r2SCAN meta-GGA predicts that an O atom (neighbours Ga at 1.91 Å (which has 4 O), Ga at 1.98 Å (4 O), Zn at 2.15 Å (4 O), In at 2.20 Å (5 O); 3.62 Å from the defect) at an O vacancy holding one H (charge +1; as H on metal; the missing O was bonded to 1 In, 1 Ga and 2 Zn; nearest metals Ga at 1.9 Å, Zn at 2.3 Å, Zn at 2.4 Å, In at 2.5 Å and Zn at 3.2 Å) in non-crystalline InGaZnO4 (remark: not checked against measurements; a learned potential made the glass; without the cell's charged background, about 0.2 eV higher per unit of positive charge; with the core hole its sign may differ) has an initial-state oxygen 1s core-electron binding energy minus its mean value in the film without defects of 1.02 eV and an initial-state O 1s core-level binding energy shift relative to the same atom in the defect-free structure of 0.62 eV.